{"formula": "Ag2 La1", "sg": "Imma", "xc": "DFT-r2SCAN", "rigidity modulus [GPa]": 14.8, "Young's modulus [GPa]": 41.1, "Poisson coefficient": 0.39, "theoretical density [g/cm³]": 8.04, "bulk modulus under hydrostatic loading [GPa]": 58.0, "universal elastic anisotropy index": 0.45}
{"formula": "Al1 Ca2 Si1", "sg": "Amm2", "xc": "DFT-r2SCAN", "first-neighbor distance r(Al–Si) [angstrom]": 2.54, "first-neighbor distance r(Ca–Si) [angstrom]": 3.16, "first-neighbor distance r(Ca–Al) [angstrom]": 3.19}
{"formula": "Cu2 Sc2 Sn1", "sg": "P4/mbm", "xc": "DFT-r2SCAN", "perceptual lightness L*": 77, "a*": 0.00, "CIE b*": 2, "CIELAB chroma C*": 2}
{"formula": "Al1 Cr2 Fe1", "sg": "Immm", "xc": "DFT-r2SCAN", "rigidity modulus [GPa]": 106, "Young's modulus [GPa]": 246, "Poisson coefficient": 0.17, "theoretical density [g/cm³]": 6.23, "bulk modulus under hydrostatic loading [GPa]": 122, "universal elastic anisotropy index": 0.51}
{"formula": "Ca3 Pd4 Sc1", "sg": "P4/mmm", "xc": "DFT-r2SCAN", "hyperbolic bandwidth [eV]": 0.00, "mean imaginary part of the interband dielectric function from 800 to 2500 nm": 39}
{"formula": "Ca1 Ge1 Ru2 Si1", "sg": "I4mm", "xc": "DFT-r2SCAN", "intraband plasma frequency [eV]": 2.93, "rms Fermi velocity ⟨v_F²⟩^(1/2) [×10⁵ m/s]": 4.23, "ρλ [×10⁻¹⁶ Ω m²]": 25.0, "lowest Drude plasma frequency [eV]": 1.98, "maximum plasma frequency [eV]": 3.30, "product of resistivity and electron mean free path along the most favourable axis [×10⁻¹⁶ Ω m²]": 20.3}
{"formula": "Au4 Cu1 Sn1 Zn2", "sg": "R3̄m", "xc": "DFT-r2SCAN", "remark": "elastically unstable", "theoretical density [g/cm³]": 13.2}
{"formula": "KSbS2", "sg": "P2/c", "case": "121Sb Mössbauer spectrum", "xc": "r2SCAN+rVV10", "isomer shift (IS) at the Sb site relative to InSb [mm/s]": -4.11, "Sb quadrupole coupling constant [mm/s]": 11.68, "electric field gradient V_zz at Sb [×10²¹ V/m²]": -26.7, "EFG asymmetry parameter η at the Sb site": 0.72}